First-principles data

According to PBEsol ΔSCF on HSE06 geometries, a Si atom (bonded to 1 Cl at 2.07 Å and 3 Si at 2.30 to 2.37 Å; bonded to the added Cl; 0.9 Å into the Si from the interface) at a Si dangling bond (backed by three Si, a centre of the Pb family) with added Cl (charge 0; 0.2 Å into the Si from the interface) in a stack of model 3 of the SiO2/Si(001) interface (remark: atoms' shifts narrowly missed their lab check; one small model of the interface; the frozen core made Si's shifts 12% too large in test molecules) has a core-level Si 2p binding-energy shift (relative to the mean line inside the Si without the defect) of 0.61 eV, an initial-state part of the Si 2p shift (relative to the mean line inside the Si without the defect) of 0.34 eV and a final-state (screening) part of the Si 2p shift (relative to the mean line inside the Si without the defect) of 0.27 eV.